Calculated properties

- Ba3Hf2S7 [I4/mmm]: r2SCAN+rVV10 enthalpy of formation -2.22 eV per atom
- VCrC [P21212, no. 18]: r2SCAN meta-GGA enthalpy of formation -0.28 eV per atom
- TlTiO(PO4) [Pna21]: r2SCAN meta-GGA enthalpy of formation -2.57 eV per atom
- Mg5Pd4Au [P4/mmm, no. 123]: r2SCAN meta-GGA enthalpy of formation -0.70 eV per atom
- TaRhCu2 [I-4m2, no. 119]: r2SCAN meta-GGA enthalpy of formation -0.20 eV per atom
- CsYP2Se5S2 [C2, no. 5]: r2SCAN+rVV10 enthalpy of formation -0.90 eV per atom
- Tl4I3Br [P2/c]: r2SCAN+rVV10 enthalpy of formation -0.75 eV per atom
- Ac4NiGa3O12 [I4/mmm, no. 139]: r2SCAN+U enthalpy of formation -2.89 eV per atom
- La4PtTe2Se [P2/m]: r2SCAN+rVV10 enthalpy of formation -1.78 eV per atom
- C10H8Dy2N4O14S [C2/c]: r2SCAN+rVV10 enthalpy of formation -1.20 eV per atom
- Sr2RhAuN [P4/mmm, no. 123]: r2SCAN meta-GGA enthalpy of formation -0.75 eV per atom
- Co14NiPt [Amm2]: r2SCAN meta-GGA enthalpy of formation 0.00 eV per atom
- Ba6BiP3 [P21/m]: r2SCAN+rVV10 enthalpy of formation -1.22 eV per atom
- ScRuIn [Cmcm, no. 63]: r2SCAN meta-GGA enthalpy of formation -0.49 eV per atom
- MgRh2Bi [P4/mmm, no. 123]: r2SCAN meta-GGA enthalpy of formation -0.30 eV per atom
- Na2Ag2USe4 [C2/m, no. 12]: r2SCAN meta-GGA enthalpy of formation -1.07 eV per atom
- L21 LaCu2In: r2SCAN meta-GGA enthalpy of formation -0.29 eV per atom
- Mn2Co6C [Fm-3m]: r2SCAN meta-GGA enthalpy of formation 0.08 eV per atom
- CaO2 [Immm, no. 71]: r2SCAN meta-GGA enthalpy of formation -2.14 eV per atom; vs measured: CaO2 (I4/mmm): formation enthalpy = -157.5 kcal/mol, or -2.277 eV/atom
- Sc3Mg2Hf2 [Cmmm, no. 65]: r2SCAN meta-GGA enthalpy of formation 0.04 eV per atom
- Mg14AlSn [Amm2, no. 38]: r2SCAN meta-GGA enthalpy of formation 0.00 eV per atom
- La6Mg3N [R-3m]: r2SCAN meta-GGA enthalpy of formation -0.32 eV per atom
- RbAgVTe3 [P21/m, no. 11]: r2SCAN+rVV10 enthalpy of formation -0.59 eV per atom
- KLiCo2Cl6 [C2/c]: r2SCAN+U+rVV10 enthalpy of formation -1.44 eV per atom